Simulation summary

We ran DFT (r2SCAN) on PbTi₂O₆ (C2/m, monoclinic) and found that its r2SCAN electronic dielectric constant is 6.50.
We ran DFT (r2SCAN) on double perovskite Cs₂NaInF₆ and found that its r2SCAN electronic dielectric constant is 2.27.
We ran DFT (r2SCAN) on MgCd₃Te₄ (P-43m, cubic) and found that its r2SCAN electronic dielectric constant is 6.69.
When TiGeO₄ (I4₁md, tetragonal) is calculated with DFT (r2SCAN), the r2SCAN electronic dielectric constant is 5.57.
In the lab, SnO2 (P42/mnm) shows an electronic permittivity of 3.9 (rutile). We ran DFT (r2SCAN) on rutile SnO2 (P42/mnm) and found that its r2SCAN electronic dielectric constant is 4.09.
When HgCdSeS (R3m) is calculated with DFT (r2SCAN), the r2SCAN electronic dielectric constant is 9.64.
We ran DFT (r2SCAN) on AgPtSbS₃ (P2₁2₁2₁, orthorhombic) and found that its r2SCAN electronic dielectric constant is 12.67.
We ran DFT (r2SCAN) on TaSbO₅ (C2/c, monoclinic) and found that its r2SCAN electronic dielectric constant is 4.48.
We ran DFT (r2SCAN) on In₃SbSe₆ (P-1, triclinic) and found that its r2SCAN electronic dielectric constant is 8.44.
When Cd3O(OH)4 (P-3m1) is calculated with DFT (r2SCAN), the r2SCAN electronic dielectric constant is 3.68.
When Zn₂TeS (P-4m2, tetragonal) is calculated with DFT (r2SCAN), the r2SCAN electronic dielectric constant is 6.72.
Measurements on Ga2Se3 (phase not stated) find an electronic permittivity of 8.9. When beta-Ga2Se3 (Cc) is calculated with DFT (r2SCAN), the r2SCAN electronic dielectric constant is 6.94.